Computed values

Sn₅Ca₃GeP₆ (space group Cm, #8) by r2SCAN+rVV10 => formation energy from the elements -0.58 eV/atom
Ni₂VGe, (010) surface slab, ~8 Å thick, indexed on the ordered crystal's axes, outermost Ni replaced by Pd by r²SCAN => density of states within about 0.2 eV of the Fermi energy 0.691 states/eV per atom
FeMn₂B₂ (space group P4/mbm, #127) by MACE-MPA-0 (machine-learned potential) => formation energy from the elements -0.45 eV/atom
SbTeCl (space group P3m1, #156), neutral interstitial Te (Teᵢ), 27-atom supercell, elemental reference states by r2SCAN+D4 (remark: doubtful: it includes the strain energy of another functional's geometry) => energy of formation 1.87 eV